Simulation summary

GLLB-SC predicts that NaSbTe2 (No. 166) (+3.6% uniaxial strain along [0001]) has a m_h* (harmonic average over directions) of 0.656 m_0.